DFT results

| crystal | space group | system | method | Seebeck coefficient at 600 K (doping 1e+18 per cm³) [μV/K] | Seebeck coefficient at 600 K (doping 1e+19 per cm³) [μV/K] | Seebeck coefficient at 600 K (doping 1e+20 per cm³) [μV/K] | Seebeck coefficient at 600 K (doping 1e+21 per cm³) [μV/K] |
|---|---|---|---|---|---|---|---|
| MgSiP2 | Pna2_1 | n-type conduction | r2SCAN+SOC | -692 | -494 | -300 | -121 |